Compound  Space group  System  Theory  Remark  Result
TiAlN  I-4m2  neutral Ti vacancy, 30-atom cell  r2SCAN meta-GGA  doubtful: the average over energy may be far from the value at the Fermi level itself, and can even change the other way  D(E) averaged from about 0.4 eV below to about 0.4 eV above EF 0.478 states/eV per atom
Sb2Ga2O4SeS  I4mm  -  PBEsol+D3(BJ)  doubtful: the cell and its end members may not have kept one structure  enthalpy of mixing ΔH_mix from the P4mm end members SbGaO2S and SbGaO2Se 4.884 meV atom⁻¹